Q: What does LDA give for the (110) surface of HfSiO4 in F-43m (5.9 Å film)?
A: The ionization energy is 8.03 eV.

Q: What does LDA give for the (110) tetragonal SnS2 surface in I-42d (7.6 Å slab)?
A: The ionization energy is 6.37 eV.
Experiment gives SnS2 (P-3m1) an ionisation energy of 6.44 eV (single crystal, 300 K, slight surface contamination, possible band bending, XPS).